Computed values

Calculations on Ti_Ga at the 180° (10-10) domain wall in wurtzite GaN (the zigzag inversion boundary IDB*, charge +1, one defect per 99 Å² of wall) with r2SCAN+rVV10 (remark: not checked against measurements; uncorrected for its images' field, which can attract the wall) yield a binding energy of the defect to the domain wall, positive for attraction of 0.138 eV and a magnitude of the defect energy difference between the two domains of 0.000 eV.
Calculations on the reaction HF* → F* + H* on Ir(211) with harmonic transition-state theory on RPBE//rev-vdW-DF2 yield a log10 of the forward rate coefficient in s⁻¹ at 200 °C of 9.4, a log10 of the forward rate coefficient in s⁻¹ at 300 °C of 9.8, a log10 of the forward rate coefficient in s⁻¹ at 400 °C of 10.1, a 300 °C reverse rate constant per site at unit coverages, log10(k/s⁻¹) of 4.2 and a log10 of the reactive uptake coefficient per gas-surface collision at T = 300 °C of -4.1.
With rev-vdW-DF2, we obtain for NO* on Al-terminated γ-TiAl(110) (1.37 nm² cell) (remark: not checked against measurements; at best metastable in rev-vdW-DF2; a structure isn't fully relaxed) an average E_ads at 11.0 adsorbates/nm², negative for exothermic adsorption of -2.75 eV.
With HSE06 ΔSCF on r2SCAN+rVV10 geometries, we obtain for an N atom (in C6H20AlN3; bonded to 2 C and Al) of reacted Al(NMe2)3 (turned into C6H20AlN3 (with H2 from the slab, on O)) on amorphous SiO2 with 4.1 OH per nm² (coverage 0.69 per nm²) (remark: not checked against measurements; one small patch, and a learned potential made the glass; the surface is metastable, as it has a lower form; other products may be lower) a N 1s binding energy shift relative to N bonded to 2 C and Al in gas-phase Al(NMe2)3 of 0.23 eV.
With ωB97X-D3(BJ), we obtain for gaseous InCl2(OSiMe3) (name: dichloro(trimethylsiloxo)indium) a vibrational zero-point energy of 3.213 eV.
Calculations on AlI_ads + H_ads → Al_ads + HI_ads on the (111) surface of molybdenum with RPBE//rev-vdW-DF2 (remark: this method puts whole depositions too far uphill) yield an energy change of the surface reaction, each species adsorbed on its own of 1.90 eV.
With r2SCAN ΔSCF on HSE06 geometries, we obtain for a Ga atom (bonded to 3 As at 2.39 to 2.42 Å; 3.1 Å from the defect's centre; 6.1 Å into the In0.5Ga0.5As from the interface) at an As vacancy (charge +1; 7.9 Å into the In0.5Ga0.5As from the interface) in a stack of Al2O3/In0.5Ga0.5As(001) stack (cation-terminated substrate) (remark: atoms' shifts narrowly missed their lab check; one small model of the interface; the alloy is an ordered stand-in) a Ga 2p chemical shift relative to the same atom in the absence of the defect of 0.65 eV.
Calculations on the elementary step MoBr4* + SiCl3* → MoBr3* + SiBrCl3* on Si-terminated Mo3Si(110) with rev-vdW-DF2 (remark: this method puts whole depositions too far uphill; an adsorbed state has a lower form, perhaps behind a barrier) yield an energy change of the surface reaction, each species adsorbed on its own of 0.79 eV.
Calculations on BiMe3 adsorbed on bare Cu(111) (coverage 1.14 per nm², intact) with rev-vdW-DF2 yield a min. d(Bi–Cu), adsorbate Bi to surface Cu of 2.87 Å.
With r2SCAN+rVV10, we obtain for monoclinic Hf0.5Zr0.5O2, space group P21/c, doped with scandium (6.25% of cation sites) and containing 1.56% compensating oxygen vacancies (clamped to the polar phase's (001) plane at +1% biaxial strain, in its own lowest orientation, one quasi-random Hf15Zr15Sc2O63 cell) an effective coordination of Sc atoms of 6.2, an average bond length of Sc of 2.137 Å, an effective coordination of Hf atoms of 6.7, an average bond length of Hf of 2.132 Å, an effective coordination of Zr atoms of 6.7 and an average bond length of Zr of 2.144 Å.
With r2SCAN+rVV10 with HSE06 band edges, we obtain for interstitial B in In4AsP3 [P-43m] (an ordered alloy) (remark: a lower state may be missing; a further charge may be stable) a lowest thermodynamically stable charge state of 0.00 e.
Calculations on the gas-phase reaction PMe2 → PMe + Me with a collision-limit estimate on r2SCAN-D4//PBE0-D3(BJ) (remark: not checked against measurements) yield a log10 of the upper limit to the high-pressure-limit rate constant (s⁻¹) at 200 °C of -12.0, a log10 of the upper limit to the high-pressure-limit rate constant (s⁻¹) at 300 °C of -6.9 and a log10 of the upper limit to the high-pressure-limit rate constant (s⁻¹) at 400 °C of -3.3.